DFT results

amorphous HfO2 with 6.7×10¹⁴ OH/cm², reaction O-H* + Hf(OtBu)4 → O-Hf(OtBu)3* + tBuOH (Hf(OtBu)4 = tetrakis(tert-butoxo)hafnium) at a full inhibitor layer of bis(dimethylamino)dimethylsilane (bound by SiMe2(NMe2)2 + H* → SiC4H12N* + C2H7N; 1.7 per nm²), less one molecule per cell,, 1.19 nm² supercell, gas pressure 10 Pa | transition-state theory on rev-vdW-DF2//r2SCAN+rVV10 (remark: not checked against measurements; crowded by its periodic images; one patch of a glass that a learned potential made; with estimated vibrations) | Arrhenius activation energy Ea with the adsorbed state as initial state, T = 250 °C: 0.45 eV | log10(k/s⁻¹) from the adsorbed state at 250 °C: 5.2